germanium substituted for one ruthenium atom 4.2 Å beneath the CsCl-type RuSi(110) surface terminated by both ruthenium and silicon
functional: rev-vdW-DF2
remark: this method missed its lab check on pure metals
substitution energy (Ge taken from solid Ge, Ru returned to solid Ru): 4.01 eV

a-In–Ga–Zn–O with cation ratio In:Ga:Zn = 4:1:1, O atom (bonded to 3 In and 1 Zn at 2.04 to 2.19 Å), no defects, quench #1
functional: r²SCAN with semicore states
remark: such values missed their lab check; a learned potential made the glass
quadrupole coupling C_Q of ¹⁷O: -2.05 MHz